Simulation summary

When a Ga atom (bonded to 4 O; 2.28 Å from the defect) at interstitial H (charge -1; as H on metal; nearest metals Ga at 1.6 Å, Ga at 2.3 Å, In at 2.5 Å, Ga at 3.0 Å and Ga at 3.2 Å) in a-InGaZnO4 cooled at a rate of 270 × 10¹² K/s is calculated with LAK on r2SCAN geometries (remark: such values missed their lab check; a learned potential made the glass; usually not the lowest form at this charge), the ⁷¹Ga C_Q is 24.3 MHz.